At the PBE0-D3(BJ)//ωB97X-D3(BJ) level, gaseous SiCl4 (name: silicon tetrachloride) shows a vertical ionization energy of 11.45 eV and an adiabatic ionization energy of 11.19 eV. At the PBEsol (partly with r2SCAN force constants) + Boltzmann transport (3- and 4-phonon and isotope scattering) level, alpha-Al2O3 [R-3c] (remark: not checked against measurements) shows a lattice thermal conductivity at 300 K (perpendicular to c) of 36.2 W/(m K) and a lattice thermal conductivity at 300 K (along c) of 37.0 W/(m K). In the lab, it shows a thermal conductivity of 0.4 W/(cm K) (sapphire, single crystal, along c, 300 K). At the DFT-HSE06 level, Gd- and Ta-codoped o-ZrO2 (Pca2₁), Gd at 12.5% and Ta at 12.5% of the cation sublattice (zero stress, single Zr24Gd4Ta4O64 SQS, single domain, axis 1 ∥ long axis, axis 3 ∥ P (fluorite reference)) (remark: not checked against measurements; uncertain, as one strain is very soft) shows a piezoelectric constant d33 of -4.3 pm/V, a piezoelectric constant d31 of -16.7 pm/V, a piezoelectric constant d32 of -2.1 pm/V, a piezoelectric constant d15 of -10.2 pm/V and a piezoelectric constant d24 of 8.3 pm/V. According to transition-state theory on HSE06-D3(BJ)//r2SCAN+rVV10, tricarbonyl(trimethylenemethane)ruthenium adsorbed on a full inhibitor layer of acetylacetone (enol) (bound by Hacac + OH* → C5H7O2* + H2O; 3.0 per nm²), less one molecule per cell, on hydroxylated monoclinic ZrO2 (-111) surface with a bridging OH density of 4.5 nm⁻² (1.33 nm² surface unit cell) (remark: not checked against measurements; the reference layer relaxed to a lower form; with estimated vibrations) has a Arrhenius activation energy of molecular desorption (250 °C) of 0.56 eV, a log10 of the rate constant of molecular desorption in s⁻¹ (150 °C) of 10.9, a log10 of the rate constant of molecular desorption in s⁻¹ (250 °C) of 12.2 and a log10 of the rate constant of molecular desorption in s⁻¹ (350 °C) of 13.0. According to PBE0-D3(BJ)//ωB97X-D3(BJ), gaseous SnMe3(dmae) (name: (2-dimethylaminoethoxo)trimethyltin) (remark: not checked against measurements; the ion is at best metastable; a dipole-bound anion wouldn't show in this basis) has an adiabatic electron affinity of -0.38 eV. At the DFT-PBEsol level, polar orthorhombic (Pca21) Hf0.5Zr0.5O2 with Al on 12.5% of the cation sites and F on 6.25% of the anion sites (relaxed lattice parameters and positions (zero stress), one Hf14Zr14Al4O60F4 SQS, no configurational averaging) (remark: not checked against measurements; a more distorted form of the stress-free polar phase is lower; uncertain, as one strain is very soft) shows a Hill bulk modulus of 179 GPa and a Hill shear modulus of 83 GPa. At the optB88-vdW//rev-vdW-DF2 level, the reaction CHCHCH* → CHCHC* + H* on Al-terminated RuAl(100) (remark: the same calculation in rev-vdW-DF2 missed its lab check) shows an activation barrier from the adsorbed reactant of 1.63 eV. At the r2SCAN+rVV10 level, a 3-atom indium nucleus on the clean GaN(10-10) surface (energetically best arrangement flat on the substrate) shows a shortest In-In distance within the cluster of 2.89 Å, a shortest distance to a surface N atom of 2.27 Å, a net Bader charge on the cluster of 1.16 e, a net Hirshfeld spin moment on the cluster of 0.5 μB and an adhesion energy against the free cluster frozen in this shape (positive if bound) of 5.35 eV. According to DFT-PBEsol, rutile-structured TiO2 with Ti-site co-substitution of 4 In and 4 Sb per 8-f.u. supercell (minimum-energy configuration among those sampled, fully optimized, P-421m symmetry, axes as in undistorted rutile, ordered a ≤ b) (remark: the same calculation in r2SCAN+rVV10 missed its lab check; the gap is narrow, which makes responses unsure; undoped rutile TiO2 comes out much too soft) has a soft-mode share of the ionic permittivity along a of 0.13, a soft-mode share of the ionic permittivity along b of 0.13 and a soft-mode share of the ionic permittivity along c of 0.15. At the r2SCAN on r2SCAN+rVV10 geometries level, a C atom (bonded to H and 2 C) of intact adsorbed acetylacetone (enol) on adsorbate-free Si(100) with buckled Si-Si dimers in a p(2×2) arrangement (surface coverage 0.85 nm⁻²) (remark: at best metastable, as a reacted form is lower) shows a Bader charge of C (ground state) of 0.13 e, a Bader charge of C (with the core hole, counting its charge) of -1.22 e and an adsorbate's gain of Bader electrons with the core hole (which overstates the charge transfer) of 0.26. According to PBEsol on r2SCAN geometries, interstitially incorporated Y in amorphous Ru50Ta50 (relaxed from the largest voids, site-averaged) (remark: not checked against measurements; a learned potential made the glass) has a solution energy (against bulk Y) of 0.84 eV and a solution energy at the easiest hop's saddle (against bulk Y) of 2.84 eV. According to transition-state theory on r2SCAN+rVV10, the reaction Hf-O + H2O → Hf-OH + H-O of one molecule with one Hf-O bond in HfO2 with an amorphous structure (at one representative 2.2 Å Hf–O bond, attacked Hf coordinated by 6 O, leaving O by 4 Hf at 99°, 102° and 105° to that bond) (remark: not checked against measurements; a learned potential made the glass; other bonds change too; the search is unsure in glasses with a metal; rough, as the saddle's unstable mode wasn't resolved; the attacked bond doesn't fully break; a higher saddle may lie on the way; no tunnelling or back reaction) has a log10 of the rate per bond in s⁻¹ (in equilibrium with the gas at 1 bar, 400 °C) of -9.2 and a log10 of the rate per bond in s⁻¹ (in equilibrium with the gas at 1 bar, 900 °C) of -2.7. According to r2SCAN on HSE06 geometries, the complex formed by a substitutional N impurity at the O site and an O vacancy (NO–VO) in wurtzite OZn [P63mc, No. 186] (charge 0, spin 1/2, about Cs symmetry, nucleus: O with 4 Zn at 1.97 to 1.99 Å, 3.78 Å from the atom with the most spin) (remark: this charge is never the stable one) has a quadrupole coupling eQVzz/h of ¹⁷O of -0.62 MHz and a net spin on the atom (in its Voronoi cell) of 0.028 electrons. At the r2SCAN+rVV10 level, the reaction BCl3 → BCl2* + Cl* (dissociative adsorption) on clean Ru(0001) (surface cell area 1.01 nm²) (remark: this method missed its lab check on barriers) shows an activation barrier (from the adsorbed state) of 0.02 eV, a transition-state energy (relative to the separated reactants) of -1.94 eV and a reverse barrier of 0.97 eV. At the r2SCAN on HSE06 geometries level, the complex formed by a substitutional Mg impurity at the Si site and an O vacancy (MgSi–VO) in α-quartz O2Si [P3221, No. 154] (charge -1, spin 1/2, about C1 symmetry, nucleus: O with 1 Si at 1.56 Å and 1 Mg at 1.84 Å, 3.38 Å from the atom with the most spin) (remark: in a test radical the isotropic part was over 25% off the all-electron value) shows an isotropic ¹⁷O hyperfine coupling a of -15.7 MHz and an axial ¹⁷O hyperfine coupling b (A∥ = a + 2b) of -3.37 MHz. According to ωB97X-D3(BJ), gaseous RuO4 (name: ruthenium tetroxide) has a Hirshfeld charge on the Ru atom of 1.07 e and a Hirshfeld charge on each O atom of -0.27 e.